Calculated properties

Si, Sn_Si–S_Si complex, most favourable atomic arrangement for each defect charge by HSE06 hybrid DFT -> lowest eigenvalue of the elastic dipole tensor in charge state 0 (positive for lattice expansion) 3.4 eV, median of the three elastic dipole tensor eigenvalues for the defect with charge 0 (positive when the crystal tends to expand) 7.0 eV, P1 in the 0 charge state (elastic dipole principal values ordered P1 ≥ P2 ≥ P3, positive for dilatation of the crystal) 7.0 eV
Ru(10-10) with 1.1 Cl per nm² on its terrace, etch step *RuCl3 + *Cl → RuCl4(g) (the Ru is an adatom, and takes Cl from the terrace), 0.92 nm² cell by rev-vdW-DF2//r2SCAN+rVV10 (remark: not checked against measurements; its electronic state is in doubt; r2SCAN+rVV10's magnetism here may be an artefact) -> ΔE_rxn before desorption of the products 0.56 eV
Rh at the Σ13 (510)[001] symmetric tilt grain boundary in bcc Mo, most stable site, one solute atom per 0.76 nm² by r2SCAN meta-GGA -> d_min(Rh-Mo) at the Rh solute 2.53 Å, Bader charge of solute Rh -1.01 e, Rh solute Voronoi volume 15.7 Å^3
m-HfO2, Y_Hf–W_Hf complex, charge 0, spin 1/2, about C1 symmetry, nucleus: Hf with 7 O at 2.04 to 2.23 Å, 3.4 Å from the atom with the most spin by DD-PBE0 on HSE06 geometries (remark: hardly checked against measurements for such a metal; the isotropic part lacks core polarization) -> isotropic hyperfine coupling constant of ¹⁷⁷Hf 27.2 MHz, axial part (A∥ − A_iso)/2 of the ¹⁷⁷Hf hyperfine tensor 0.97 MHz
cubic SiC (3C, F-43m) with 3.12% of the silicon atoms replaced by selenium (1.5×10²¹ cm⁻³), neutral impurities periodically arranged on sites of -43m symmetry, undoped crystal's r2SCAN cell dimensions, no spin-orbit interaction by TASK on r2SCAN geometries (remark: the same calculation in HSE06 missed its lab check; another form is close in energy, and other methods may prefer it) -> calculated electron-induced band gap change in the pristine host (jellium model, equal carrier density) -0.087 eV, optical effective mass for the same electron doping modelled by a uniform neutralising background instead of dopants 0.382 m0, bare free-carrier plasmon energy of the impurity-free host with the same number of added electrons in jellium 3.30 eV
α-cristobalite SiO2(101) with 4.9 single silanols per nm², band of the symmetric C-H stretch of CH3 bonded to C (2 modes per cell) at the reacting site after the step O-H* + Hf(MeCp)2Me(OMe) → O-Hf(MeCp)2Me* + MeOH, 1.6 nm² cell by DFT (PBEsol) (remark: such values missed their lab check in r2SCAN+rVV10; the product may have lower forms) -> intensity-weighted band centre (harmonic) 2949 cm-1
the gas-phase oxidative addition NbCp(CO)3 + CH4 → NbH(CH3)Cp(CO)3 by PW6B95-D3(BJ)//ωB97X-D3(BJ) (remark: the same calculation in ωB97M-V missed its lab check on transition metals' reaction enthalpies) -> ΔHr(T = 298 K) 9.6 kJ mol⁻¹
B/Ta co-substituted rutile TiO2 (1 B and 1 Ta per 16 f.u., each replacing one Ti), lowest-energy arrangement identified, zero stress, space group P1, ideal rutile cell setting with a ≤ b by r2SCAN+rVV10 (remark: not checked against measurements; the rutile cell can't hold a distortion that may lower it; the cell is polar, so this may be a frozen ferroelectric's response; undoped rutile TiO2 comes out much too soft; includes local shifts around the defects) -> ionic polarisation (point-charge model, formal valences) 15.5 μC cm⁻²
A-La2O3, Zr_La–Si_La complex, charge +2, C1 but nearly Cs symmetry, local vibrational mode: the 3rd highest of 4 found about its light atoms, mainly a stretch of O-Si by HSE06 at r2SCAN's lattice (remark: its lab check passed, but had no case like this) -> ν_harm 831 cm-1
Si(OH)3–OSi(OH)3 + H2O (aqueous Si–O cleavage, SiO2 cluster model), associative pathway in pure water, 6 extra explicit H2O by ωB97M-V/SMD//B3LYP-D4 (remark: this method missed its lab check) -> electronic energy of the reactant complex relative to the isolated reactants -79.1 kJ mol⁻¹, electronic energy of the Si–O bond-forming first transition state with respect to the separated reactants -34.0 kJ mol⁻¹, electronic energy ΔE of the first intermediate (an adduct) with the separated reactants as zero -37.9 kJ mol⁻¹, electronic energy ΔE of the second TS (transfer of H) measured from the separated reactants -15.5 kJ mol⁻¹, electronic energy of the second intermediate (adduct) relative to the isolated reactants -18.0 kJ mol⁻¹, electronic energy of the third transition state (hydrogen transfer) with respect to the separated reactants -11.2 kJ mol⁻¹
4H-SiC, H_i–O_C complex, quasi-cubic (k) C site, total magnetic moment 0 μB for q = +1 and 1 μB for q = 0, metastable configuration for q = +1 by HISS (remark: the carrier changes its orbital on the way; from an extrapolated curve; such barriers missed their lab check, and real ones can be far lower) -> classical electron capture barrier at charge +1 from the configuration coordinate diagram 0.00 eV
gaseous HfCpCl, name: chloro(cyclopentadienyl)hafnium by binary-encounter-Bethe (BEB) theory on G0W0 levels//ωB97X-D3(BJ) (remark: not checked against measurements; a ground state's spin is unsure; spin-contaminated) -> electron-impact total ionization cross section (TICS) at 50 eV 20.5 Å², electron-impact total ionization cross section (TICS) at 70 eV 21.0 Å², electron-impact total ionization cross section (TICS) at 100 eV 20.0 Å², electron-impact total ionization cross section (TICS) at 200 eV 15.4 Å², electron-impact total ionization cross section (TICS) at 500 eV 8.83 Å², electron-impact total ionization cross section (TICS) at 1000 eV 5.31 Å²
loss of one CH3CH(CH2)CH3 ligand from Al(CH3CH(CH2)CH3)2F* to form Al(CH3CH(CH2)CH3)F* and CH3CH(CH2)CH3* on aluminum-terminated Ni2Al3(10-11) by harmonic transition-state theory on r2SCAN+rVV10//rev-vdW-DF2 (remark: the same calculation in rev-vdW-DF2 missed its lab check on barriers) -> log10 of the forward rate coefficient in s⁻¹ at 200 °C 7.3, log10 of the forward rate coefficient in s⁻¹ at 300 °C 8.1, log10 of the forward rate coefficient in s⁻¹ at 400 °C 8.7, 300 °C reverse rate constant per site at unit coverages, log10(k/s⁻¹) 5.4, log10 of the reactive sticking probability at 300 °C 0.0
C interstitial near the SiO2/4H-SiC(11-20) interface, within the a-SiO2 film, 4.6 Å away from interface no. 2, (1 O, 1 Si)-coordinated at net charge +2, (1 O, 2 Si)-coordinated at net charge -2 by r2SCAN meta-GGA (remark: one site in one model; shallow levels aren't counted; includes a wider rearrangement of the stack; its rebonding leaves an atom further out short of a bond) -> trap charge state in equilibrium with EF at Ev of 4H-SiC 2 e, q at EF = E_CBM (4H-SiC) -1 e
reaction Al(CH3)3* → Al(CH3)2* + CH3* on Al-terminated RuAl(100) precovered with 3.1 (Cp) per nm², in-plane cell area 1.61 nm² by RPBE//rev-vdW-DF2 (remark: this method puts whole depositions too far uphill; an adsorbed state may be short-lived) -> reaction energy for separately adsorbed reactants and products 0.65 eV
amorphous Ga-Zn mixed oxide with a molar Ga-to-Zn ratio of 1:2, Ga atom (bonded to 5 O; 3.16 Å from the defect) at an O vacancy holding one H (charge -1; as H on metal; the missing O was bonded to 1 Ga and 2 Zn; nearest metals Zn at 1.5 Å, Ga at 1.6 Å, Zn at 1.9 Å, Ga at 3.2 Å and Zn at 3.2 Å) by HSE06 on r2SCAN geometries (remark: such values missed their lab check; a learned potential made the glass; metals trap two of the electrons, and in HSE06 such forms are almost never as stable as charge +1) -> ⁷¹Ga quadrupole coupling constant (C_Q) -26.3 MHz
AlAs:Ge (F-43m, N_Ge = 6.8×10²⁰ cm⁻³, 3.12% of As sites), periodically repeated neutral dopants, lattice constants fixed at the undoped r2SCAN values, no SOC by LAK on r2SCAN geometries (remark: not checked against measurements) -> hole–dopant coupling strength (RMS matrix element × cell volume, Δk = 0.55 Å⁻¹, 0.17 eV from the VBM) 120 eV Å³
cubic Ni3Al (Pm-3m, cubic), random distribution of nickel vacancies, 5.8 per 100 lattice sites, i.e. 8% of the Ni sublattice, ferromagnetic initialization, static lattice, directionally averaged by PBEsol + Kubo-Greenwood (remark: spin-orbit coupling, which is left out, would probably raise it; any ferromagnetism of this host is weak, and may not be real) -> single-spin-channel residual resistivity ρ0 (spin parallel to the initial magnetisation) 68 μΩ·cm, spin-resolved residual resistivity for spin opposite to the starting magnetization 91 μΩ·cm
AlN(10-10), with one OH on each top Al and one H on each top N, after replacing 4.3 OH per nm² by Br, reaction OH(surface) + HBr(g) → Br(surface) + H2O(g), 0.93 nm² cell by HSE06//r2SCAN+rVV10 (remark: not checked against measurements; the starting surface has a lower form) -> mean differential reaction energy over the range from zero to this coverage 0.02 eV, avg. reaction energy, initial coverage 2.2 nm⁻², final coverage as stated 0.15 eV
Si–Si bond scission in SiH(SiH3)(OH)-SiH3 (Si cluster model) by aqueous F⁻ in the presence of NH4⁺, microsolvated by 3 additional H2O, c(preassociated etchant) = 1 mol/L, associative path by DLPNO-CCSD(T)/CBS//B3LYP-D4 plus ωB97M-V/SMD solvation (remark: this method missed its lab check) -> activation free energy at 25 °C (largest rise from the reactants or any earlier minimum) 70.2 kJ mol⁻¹, log10 of the Eyring rate constant per bond (s⁻¹) at 25 °C and 1 M preassociated etchant 0.5
initially bare tetragonal SrTiO3(001), TiO2-ended, after adsorbing 9.9 HF per nm², 1.21 nm² cell by r2SCAN+rVV10 (remark: a rebuilt layer, which a real surface needn't reach; from a provisional projection) -> ⟨ICOHP⟩ of intact Sr–O back bonds, before modification, surface Sr sites taking up 1 added F -0.57 eV, bond-averaged ICOHP for intact back bonds from surface Sr with 1 added F to neighboring O, after modification -0.54 eV
clean anatase TiO2(101) surface, surface Ti atom (bonded to 5 O, and to O of the adsorbate; 0.7 Å below the adsorbate-free surface's top heavy atom) beside intact adsorbed CF3COOH, adsorbed at a surface density of 0.86 × 10¹⁴ per cm² by PBEsol ΔSCF on r2SCAN+rVV10 geometries (remark: its lab check passed, but had no case like this; its calibration, in a metal, may not carry over; less sure for a transition metal in a compound) -> Ti 2p3/2 BE (vs. E_vac of the adsorbate-free surface, one-point calibration to experiment) 463.09 eV
interfacial Na in the Cu(111)/Si3N4(0001) coincidence interface (beta polymorph of Si3N4), 0.50 nm² of interface per solute atom, surface cell ratio 9:1, relative rotation 0°, residual Si3N4 strain -0.3% / -0.3% by r2SCAN meta-GGA (remark: this method missed its lab check; an idealized interface, with no sites tried inside the Si3N4; may not be fully relaxed; the conductor would break within itself first; the fracture surfaces are metastable) -> Δ(2γ_int) per solute atom in the Rice-Wang model, solute on the Cu fracture surface (negative = embrittling) -1.59 eV, change in work of separation per unit area (solute on the Cu fracture surface) -0.51 J/m²
P substituting for Cl in free-standing monolayer BiOCl by rev-vdW-DF2 (remark: a further charge may be stable) -> stable charge state at midgap Fermi level 2 e